{"formula": "ScCuS2", "sg": "#156", "xc": "derived from the RPA on formation and cohesion (on r2SCAN's orbitals)", "RPA formation energy per S atom [eV]": -2.95}
{"formula": "stannite SnBeCu2S4", "xc": "derived from the RPA on formation and cohesion (on r2SCAN's orbitals)", "RPA formation energy per S atom [eV]": -1.31}